Simulation summary

r²SCAN predicts that YBiRu2O7 [Imma] has a calculated band gap E_g of 0.13 eV.